| compound | system | functional | remark | trap energy ET − Ev in Al₀.₂₅Ga₀.₇₅N band-edge reference, vertical transition +3 → +2 [eV] | E_rel (q: +3 → +2, after the vertical transition) [eV] | mass-weighted distortion ΔQ (+3/+2) [amu^½ Å] |
|---|---|---|---|---|---|---|
| N on O's site near the interface of SiO2 on the polar faces of Al0.25Ga0.75N | 5.5 Å into the amorphous SiO2 from interface 2, the N face, (000-1), of Al0.25Ga0.75N against SiO2, at a site bonded to 2 Si | HSE06 hybrid DFT | one site in one model; not converged with the cell's size; an unsure charge correction; this method missed its lab check; includes rebonding | 2.19 | 1.86 | 6.5 |